r2SCAN+rVV10 gives Bi2 Se2 Te1 in #8 (remark: doubtful: it includes the strain energy of another functional's geometry) an enthalpy of mixing ΔH_mix from the R3m end members Bi2Te3 and Bi2Se3 of -3.281 meV/atom.